DFT results

[PBEsol on HSE06 geometries] HfO₂ (Pca2₁), defect pair of F at the O position and Y at the Hf position, charge -1, spin 1/2, on the O site with 3 Hf at a mean 2.10 Å, about C1 symmetry, nucleus: Hf with 7 O at 2.06 to 2.25 Å, 3.15 Å from the atom with the most spin (remark: hardly checked against measurements for such a metal; this charge is never the stable one; the electron may be partly the host's own; the orbital term is left out, and may be large; the isotropic part lacks core polarization): isotropic hyperfine coupling constant of ¹⁷⁷Hf = 3.94 MHz, ¹⁷⁷Hf anisotropic hyperfine parameter b (A∥ = a + 2b) = 8.23 MHz
[r2SCAN on HSE06 geometries] ZrHfO₄ (Pc), defect pair of Ga at the Hf position and Ti at the Hf position, polar orthorhombic phase, Hf and Zr in alternate (001) planes, charge 0, spin 1/2, about C1 symmetry, nucleus: Hf with 7 O at 2.10 to 2.28 Å, 3.5 Å from the atom with the most spin (remark: hardly checked against measurements for such a metal; a lower, rearranged state exists; the isotropic part lacks core polarization): isotropic hyperfine coupling constant of ¹⁷⁷Hf = -15.2 MHz, ¹⁷⁷Hf anisotropic hyperfine parameter b (A∥ = a + 2b) = 0.34 MHz